DFT results

DFT (r2SCAN) run on Rb2Cu2TiS4 (P42/mcm, No. 132) finished: mean phonon frequency ⟨ω⟩ for Rb atoms = 74 cm⁻¹, mean phonon frequency ⟨ω⟩ for Cu atoms = 121 cm⁻¹, mean phonon frequency ⟨ω⟩ for Ti atoms = 302 cm⁻¹, mean phonon frequency ⟨ω⟩ for S atoms = 240 cm⁻¹
r2SCAN+U+rVV10 run on Al2TiBr8 (Pnnm, No. 58) finished: mean phonon frequency ⟨ω⟩ for Al atoms = 338 cm⁻¹, mean phonon frequency ⟨ω⟩ for Ti atoms = 181 cm⁻¹, mean phonon frequency ⟨ω⟩ for Br atoms = 107 cm⁻¹
r2SCAN+rVV10 run on BaSrMgAs2 (Cmc21, No. 36) finished: mean phonon frequency ⟨ω⟩ for Ba atoms = 81 cm⁻¹, mean phonon frequency ⟨ω⟩ for Sr atoms = 119 cm⁻¹, mean phonon frequency ⟨ω⟩ for Mg atoms = 229 cm⁻¹, mean phonon frequency ⟨ω⟩ for As atoms = 134 cm⁻¹
DFT (r2SCAN) run on Ba2BiAlO6 (Fm-3m) finished: average phonon frequency = 289 cm⁻¹, Debye temperature from the mean phonon frequency = 554 K, maximum phonon gap = 26 cm⁻¹, zero-point vibrational energy (ZPVE) = 53.7 meV per atom, constant-volume specific heat (Cv, 298 K) = 0.342 J/(g K)
DFT (r2SCAN) run on CuNbTe2 (P21/m, No. 11) finished: mean phonon frequency ⟨ω⟩ for Cu atoms = 140 cm⁻¹, mean phonon frequency ⟨ω⟩ for Nb atoms = 168 cm⁻¹, mean phonon frequency ⟨ω⟩ for Te atoms = 127 cm⁻¹
DFT (r2SCAN) run on Zr5CSb3 (P63/mcm, No. 193) finished: mean phonon frequency ⟨ω⟩ for Zr atoms = 161 cm⁻¹, mean phonon frequency ⟨ω⟩ for C atoms = 447 cm⁻¹, mean phonon frequency ⟨ω⟩ for Sb atoms = 140 cm⁻¹
DFT (r2SCAN) run on CdThMo3O12 (P63/m, No. 176) finished: mean phonon frequency ⟨ω⟩ for Cd atoms = 121 cm⁻¹, mean phonon frequency ⟨ω⟩ for Th atoms = 115 cm⁻¹, mean phonon frequency ⟨ω⟩ for Mo atoms = 299 cm⁻¹, mean phonon frequency ⟨ω⟩ for O atoms = 423 cm⁻¹
DFT (r2SCAN) run on ZrAl4C4 (P-3m1, No. 164) finished: mean phonon frequency ⟨ω⟩ for Zr atoms = 203 cm⁻¹, mean phonon frequency ⟨ω⟩ for Al atoms = 364 cm⁻¹, mean phonon frequency ⟨ω⟩ for C atoms = 597 cm⁻¹
r2SCAN+rVV10 run on Mn3AlTe6 (Pm, No. 6) finished: mean phonon frequency ⟨ω⟩ for Mn atoms = 154 cm⁻¹, mean phonon frequency ⟨ω⟩ for Al atoms = 278 cm⁻¹, mean phonon frequency ⟨ω⟩ for Te atoms = 91 cm⁻¹
r2SCAN+rVV10 run on Li2CaBr4 (C2/m, No. 12) finished: mean phonon frequency ⟨ω⟩ for Li atoms = 290 cm⁻¹, mean phonon frequency ⟨ω⟩ for Ca atoms = 175 cm⁻¹, mean phonon frequency ⟨ω⟩ for Br atoms = 89 cm⁻¹
DFT (r2SCAN) run on sanguite (potassium copper trichloride) finished: mean phonon frequency ⟨ω⟩ for K atoms = 104 cm⁻¹, mean phonon frequency ⟨ω⟩ for Cu atoms = 151 cm⁻¹, mean phonon frequency ⟨ω⟩ for Cl atoms = 161 cm⁻¹
DFT (r2SCAN) run on CuInCr4Se8 (F-43m) finished: mean phonon frequency ⟨ω⟩ for Cu atoms = 110 cm⁻¹, mean phonon frequency ⟨ω⟩ for In atoms = 131 cm⁻¹, mean phonon frequency ⟨ω⟩ for Cr atoms = 223 cm⁻¹, mean phonon frequency ⟨ω⟩ for Se atoms = 160 cm⁻¹
r2SCAN+U run on Sr3AcMn2O8 (Amm2, No. 38) finished: mean phonon frequency ⟨ω⟩ for Sr atoms = 144 cm⁻¹, mean phonon frequency ⟨ω⟩ for Mn atoms = 316 cm⁻¹, mean phonon frequency ⟨ω⟩ for Ac atoms = 108 cm⁻¹, mean phonon frequency ⟨ω⟩ for O atoms = 350 cm⁻¹
DFT (r2SCAN) run on orthorhombic copper(II) sulfide finished: mean phonon frequency ⟨ω⟩ for Cu atoms = 127 cm⁻¹, mean phonon frequency ⟨ω⟩ for S atoms = 275 cm⁻¹
DFT (r2SCAN) run on Ca3MoO6 (P21/c) finished: mean phonon frequency ⟨ω⟩ for Ca atoms = 218 cm⁻¹, mean phonon frequency ⟨ω⟩ for Mo atoms = 258 cm⁻¹, mean phonon frequency ⟨ω⟩ for O atoms = 405 cm⁻¹
r2SCAN+U run on Tm2Mn2O7 (Fd-3m, No. 227) finished: mean phonon frequency ⟨ω⟩ for Tm atoms = 127 cm⁻¹, mean phonon frequency ⟨ω⟩ for Mn atoms = 339 cm⁻¹, mean phonon frequency ⟨ω⟩ for O atoms = 467 cm⁻¹
DFT (r2SCAN) run on BaCaMg2Ge2 (P-3m1) finished: mean phonon frequency ⟨ω⟩ for Ba atoms = 74 cm⁻¹, mean phonon frequency ⟨ω⟩ for Ca atoms = 162 cm⁻¹, mean phonon frequency ⟨ω⟩ for Mg atoms = 212 cm⁻¹, mean phonon frequency ⟨ω⟩ for Ge atoms = 121 cm⁻¹
DFT (r2SCAN) run on CsAlO2 (Fd-3m) finished: mean phonon frequency ⟨ω⟩ for Cs atoms = 76 cm⁻¹, mean phonon frequency ⟨ω⟩ for Al atoms = 488 cm⁻¹, mean phonon frequency ⟨ω⟩ for O atoms = 417 cm⁻¹
DFT (r2SCAN) run on PbFCl-type zirconium oxysulfide finished: mean phonon frequency ⟨ω⟩ for Zr atoms = 201 cm⁻¹, mean phonon frequency ⟨ω⟩ for O atoms = 466 cm⁻¹, mean phonon frequency ⟨ω⟩ for S atoms = 277 cm⁻¹
DFT (r2SCAN) run on Rb2Al2Si3O10 (Fdd2, No. 43) finished: mean phonon frequency ⟨ω⟩ for Rb atoms = 64 cm⁻¹, mean phonon frequency ⟨ω⟩ for Al atoms = 487 cm⁻¹, mean phonon frequency ⟨ω⟩ for Si atoms = 601 cm⁻¹, mean phonon frequency ⟨ω⟩ for O atoms = 511 cm⁻¹
DFT (r2SCAN) run on K2AuPO4 (P21/m, No. 11) finished: mean phonon frequency ⟨ω⟩ for K atoms = 124 cm⁻¹, mean phonon frequency ⟨ω⟩ for Au atoms = 97 cm⁻¹, mean phonon frequency ⟨ω⟩ for P atoms = 622 cm⁻¹, mean phonon frequency ⟨ω⟩ for O atoms = 484 cm⁻¹
r2SCAN+U run on NiIrF6 (P-31c, No. 163) finished: mean phonon frequency ⟨ω⟩ for Ni atoms = 225 cm⁻¹, mean phonon frequency ⟨ω⟩ for Ir atoms = 196 cm⁻¹, mean phonon frequency ⟨ω⟩ for F atoms = 332 cm⁻¹
DFT (r2SCAN) run on tribarium silicate (Ba3SiO5) (I4/mcm, No. 140) finished: mean phonon frequency ⟨ω⟩ for Ba atoms = 100 cm⁻¹, mean phonon frequency ⟨ω⟩ for Si atoms = 580 cm⁻¹, mean phonon frequency ⟨ω⟩ for O atoms = 377 cm⁻¹
DFT (r2SCAN) run on G-phase V6Ni16Si7 finished: mean phonon frequency ⟨ω⟩ for V atoms = 174 cm⁻¹, mean phonon frequency ⟨ω⟩ for Ni atoms = 222 cm⁻¹, mean phonon frequency ⟨ω⟩ for Si atoms = 344 cm⁻¹